Computed values

With LAK, we obtain for Pd3InSn2 in #187 (at 1 GPa) a density of states within about 0.2 eV of the Fermi energy of 0.423 states/eV per atom.
With r2SCAN+SOC, we obtain for LiCuAg3Zn4 in #44 (+1.5% biaxial strain in the (010) plane) a density of states within about 0.2 eV of the Fermi energy of 0.256 states/eV per atom.
With r²SCAN, we obtain for an isolated sheet of InC12 a density of states within about 0.2 eV of the Fermi energy of 0.132 states/eV per atom.
Calculations on Ti3Ru3Si2Ge in #174 with rSCAN yield a density of states within about 0.2 eV of the Fermi energy of 0.593 states/eV per atom.
Calculations on NbCr4Mo2 in #166 (on the lattice of VCr4Mo2) with r²SCAN yield a density of states within about 0.2 eV of the Fermi energy of 0.579 states/eV per atom.
With r²SCAN, we obtain for WIrCo2 in Cmcm (-0.8% biaxial strain in the (010) plane) a density of states within about 0.2 eV of the Fermi energy of 0.484 states/eV per atom, a spin polarization around the Fermi energy of 9.07 % and a largest local magnetic moment (spin contribution) of 0.889 μB.
With HSE, we obtain for NbMnGa in #107 (on the lattice of VMnGa) a density of states within about 0.2 eV of the Fermi energy of 0.546 states/eV per atom and a mean Fermi speed of 4.461 10⁵ m/s.
With rVV10, we obtain for USi3 in Pm-3m a density of states within about 0.2 eV of the Fermi energy of 0.809 states/eV per atom, a mean Fermi speed of 4.099 10⁵ m/s, a modulus of rigidity (Hill average) of 94.35 GPa, an aggregate Young's modulus Y (VRH) of 225.4 GPa, an elastic constant C11 of 223.4 GPa and an elastic constant C12 of 72.78 GPa.